DFT (PBEsol) run on Ta5AgIn4 (P4/mmm, no. 123) finished: cell volume per atom = 18.5 Å³ per atom
PBEsol+DMFT run on Fe3GaN (Cmcm), +1% biaxial strain in the (001) plane finished: largest local d moment surviving at long times in the paramagnet = 1.736 μB, maximum equal-time d-shell moment = 2.307 μB, effective mass enhancement = 3.641
revTPSS run on HFeOSe (Pm) (remark: doubtful) finished: spin polarization near the Fermi level = 20.97 %
PBEsol+DMFT run on KPdAu3C6N6 (P312) (remark: doubtful: the run may have ended in a false, metastable or unconverged electronic or spin state) finished: calculated E_gap = 1.33 eV